Formula & Case & Theory & Remark & Result \\
\hline
aqueous-phase oxidation of InCl$_{2}$(H$_{2}$O)-SbH$_{2}$ (a model cluster for InSb) with Br$_{2}$ at the In-Sb bond & 3 additional explicit water molecules, 1 M etchant, single-step oxidation & LC-ωPBE-D3(BJ)/SMD//B3LYP-D4 & this method missed its lab check; in ωB97M-V/SMD it lies below a neighboring minimum, so is no barrier from that side; includes the metal's uptake of water; the metal may hold too few waters & Gibbs free energy of the transition state (In–Br and Sb–Br formation, In–Sb and Br–Br cleavage) relative to the separated reactants at 25 °C 43.9 kJ mol⁻¹ \\
the aqueous oxidation of the Si-H bond of SiH(SiH3)2-H (a cluster model of silicon) by Br2 & 3 further explicit waters, etchant at 1 mol/L, one-step oxidation & PBE0-D3(BJ)/SMD//B3LYP-D4 & this method missed its lab check; no saddle was found, so a constrained structure stands in for it & Gibbs energy of the transition state relative to the separated reactants (Si-O forms, H-Br forms, Si-H breaks, Br-Br breaks and H transfer, 25 °C) 36.5 kJ/mol \\
aqueous germanium–hydrogen bond oxidation in the Ge(SiH$_{3}$)$_{3}$–H cluster model of SiGe with HO$_{2}$⁻ as the oxidizing agent & 3 additional explicit water molecules, 1 M etchant, single-step oxidation & ωB97M-V/SMD//B3LYP-D4 & this method missed its lab check; probably too high, as this functional overestimates saddles with a long O-O bond & Gibbs free energy of the transition state (Ge–O and H–O formation, Ge–H and O–O cleavage) relative to the separated reactants at 25 °C 126.4 kJ mol⁻¹ \\
H$_{3}$O⁺-assisted hydrolysis of the Hf–N bond of Hf(OH)$_{3}$-NHHf(OH)$_{3}$ (a model cluster for the oxidized hafnium nitride surface) in water & 3 extra explicit H2O, [etchant] = 1 M, hydrolysis pathway & PBE0-D3(BJ)/SMD//B3LYP-D4 & this method missed its lab check; no saddle was found, so a constrained structure stands in for it; includes the metal's uptake of water; the metal may hold too few waters; forms with a further bridge, which can be much lower, were left out & Gibbs free energy of activation for Hf–N bond cleavage at 25 °C relative to the separated reactants -102.7 kJ mol⁻¹ \\
the aqueous oxidation of the Si-Si bond of Si(SiH3)2(OH)-SiH3 (a cluster model of silicon) by Br2 & 3 further explicit waters, etchant at 1 mol/L, one-step oxidation & ωB97M-V/SMD//B3LYP-D4 & this method missed its lab check & Gibbs energy of the transition state relative to the separated reactants (2 Si-Br bonds form, Si-Si breaks and Br-Br breaks, 25 °C) 79.9 kJ/mol; Gibbs free energy of the product complex relative to the separated reactants at 25 °C -317.5 kJ mol⁻¹ \\
Si–Cl bond scission by OH⁻(aq) in the Si(SiH$_{3}$)$_{3}$–Cl cluster representing a halogen-etched Si surface & microsolvated by 3 additional H2O, c(etchant) = 1 mol/L, direct path without an adduct & PBE0-D3(BJ)/SMD//B3LYP-D4 & this method missed its lab check; in ωB97M-V/SMD it lies below a neighboring minimum, so is no barrier from that side & free-energy barrier from the separated reactants at 25 °C for forming Si–O and breaking Si–Cl with 2 H transfers 38.6 kJ mol⁻¹ \\
the aqueous oxidation of the Ge-H bond of GeH2(GeH3)-H (a cluster model of germanium) by H2O2 & 3 further explicit waters, etchant at 1 mol/L, one-step oxidation & ωB97M-V/C-PCM//B3LYP-D4 & this method missed its lab check; probably too high, as this functional overestimates saddles with a long O-O bond & activation free energy ΔG‡ with respect to the isolated reactants for Ge–H/O–O cleavage and Ge–O/H–O formation with 4 H transferred at 25 °C 180.4 kJ mol⁻¹ \\
the aqueous cleavage of the Si-Br bond of SiH(SiH3)2-Br (a cluster model of silicon after a halogen's etch) by HF & 3 further explicit waters, etchant at 1 mol/L, direct path with no adduct & LC-ωPBE-D3(BJ)/SMD//B3LYP-D4 & this method missed its lab check; in ωB97M-V/SMD it lies below a neighboring minimum, so is no barrier from that side & free-energy barrier from the separated reactants at 25 °C for forming Si–F and breaking Si–Br with 2 H transfers 28.2 kJ mol⁻¹ \\
aqueous Y-O scission with OH⁻ as the etching species (YCl$_{2}$(H$_{2}$O)-OY(OH)$_{2}$(H$_{2}$O) cluster for Y$_{2}$O$_{3}$) & 3 extra explicit H2O, [etchant] = 1 M, hydrolysis pathway & ωB97M-V/SMD//B3LYP-D4 & this method missed its lab check; in ωB97M-V/SMD it lies below a neighboring minimum, so is no barrier from that side; includes the metal's uptake of water; the metal may hold too few waters; forms with a further bridge, which can be much lower, were left out & Gibbs free energy of activation for Y–O bond cleavage at 25 °C relative to the separated reactants -41.2 kJ mol⁻¹ \\
Si–Cl bond scission by OH⁻(aq) in the SiH(SiH$_{3}$)$_{2}$–Cl cluster representing a halogen-etched Si surface & microsolvated by 3 additional H2O, c(etchant) = 1 mol/L, direct path without an adduct & DLPNO-CCSD(T)/CBS//B3LYP-D4 plus ωB97M-V/SMD solvation & this method missed its lab check; no saddle was found, so a constrained structure stands in for it; in ωB97M-V/SMD it lies below a neighboring minimum, so is no barrier from that side & relative free energy of the TS (Si-O formation, Si-Cl cleavage and H transfer, separated reactants = 0, 25 °C) 39.2 kJ mol⁻¹ \\
aqueous-phase oxidation of InCl$_{2}$(H$_{2}$O)-AsH$_{2}$ (a model cluster for InAs) with Br$_{2}$ at the In-As bond & 3 additional explicit water molecules, 1 M etchant, single-step oxidation & r2SCAN-D4/SMD//B3LYP-D4 & this method missed its lab check; no saddle was found, so a constrained structure stands in for it; in ωB97M-V/SMD it lies below a neighboring minimum, so is no barrier from that side; includes the metal's uptake of water; the metal may hold too few waters & Gibbs free energy of the transition state (In–Br and As–Br formation, In–As and Br–Br cleavage) relative to the separated reactants at 25 °C 13.0 kJ mol⁻¹ \\
Sn-O cleavage reaction in the wet etch of Sn silicate by aqueous OH⁻ (model cluster Sn(OH)$_{3}$-OSi(OH)$_{3}$) & 3 extra explicit H2O, [etchant] = 1 M, hydrolysis pathway & ωB97M-V/C-PCM//B3LYP-D4 & this method missed its lab check; no saddle was found, so a constrained structure stands in for it; includes the metal's uptake of water; the metal may hold too few waters; forms with a further bridge, which can be much lower, were left out & Gibbs free energy of activation for Sn–O bond cleavage at 25 °C relative to the separated reactants -80.1 kJ mol⁻¹ \\